DFT results

formula; symmetry; case; theory; remark; isotropic ²⁷Al hyperfine coupling a [MHz]; axial ²⁷Al hyperfine coupling b (A∥ = a + 2b) [MHz]
wurtzite AlN; P63mc; C on N's site next to Ti on Al's site, charge -1, spin 1/2, about Cs symmetry, nucleus: Al with 4 N at 1.85 to 1.91 Å, 3.14 Å from the atom with the most spin, mean of 2 alike; r²SCAN on HSE06 geometries; the isotropic part lacks core polarization; 11.1; 1.25
sapphire (aluminum(III) oxide); -; nickel interstitial (Ni_i), charge +1, spin 1/2, about Ci symmetry, nucleus: Al with 6 O at 1.83 to 1.99 Å, 3.7 Å from the atom with the most spin, mean of 2 alike; r²SCAN on HSE06 geometries; the isotropic part lacks core polarization; -2.15; 0.34
ferroelectric orthorhombic hafnium(IV) oxide; -; vacancy–aluminum defect pair (VO–AlHf), charge 0, spin 1/2, on the O site with 4 Hf at a mean 2.18 Å, about C1 symmetry, nucleus: Al with 6 O at 1.91 to 2.12 Å, part of the defect, 3.77 Å from the atom with the most spin; r²SCAN on HSE06 geometries; "the electron may be partly the host's own; the isotropic part lacks core polarization"; 0.08; 0.36
HfSiO4 (hafnium(IV) silicate); I41/amd, no. 141; silicon–aluminum defect pair (SiHf–AlSi), charge -2, spin 1/2, about C1 symmetry, nucleus: Al with 4 O at 1.72 to 1.75 Å, part of the defect, 3.34 Å from the atom with the most spin; r²SCAN on HSE06 geometries; the isotropic part lacks core polarization; 1.23; 0.62
4H-carborundum; -; chlorine–aluminum defect pair (ClC–AlSi), 4H polytype, charge +1, spin 1/2, on the hexagonal site of C and the hexagonal site of Si, about Cs symmetry, nucleus: Al with 3 C at 1.91 Å and 1 Cl at 2.30 Å, part of the defect, 3.88 Å from the atom with the most spin; HSE06 hybrid DFT; the isotropic part lacks core polarization; 0.72; 0.11
monoclinic zirconium(IV) oxide; P21/c, no. 14; nitrogen–aluminum defect pair (NO–AlZr), charge +1, spin 1/2, on the O site with 3 Zr at a mean 2.09 Å, about C1 symmetry, nucleus: Al with 4 O at 1.79 to 2.08 Å and 1 N at 1.93 Å, part of the defect, 1.93 Å from the atom with the most spin; HSE06 hybrid DFT; "this charge is never the stable one; the isotropic part lacks core polarization"; -28.5; 0.74
ordered Hf0.5Zr0.5O2; Pc, no. 7; nitrogen–aluminum defect pair (NO–AlHf), polar orthorhombic phase, Hf and Zr in alternate (001) planes, charge +3, spin 1/2, on the O site with 2 Hf and 1 Zr at a mean 2.11 Å, about C1 symmetry, nucleus: Al with 4 O at 1.79 to 1.89 Å, 1 N at 1.94 Å, 1 Hf at 2.91 Å and 1 Zr at 2.93 Å, part of the defect, 1.94 Å from the atom with the most spin; HSE06 hybrid DFT; the isotropic part lacks core polarization; 32.7; 5.18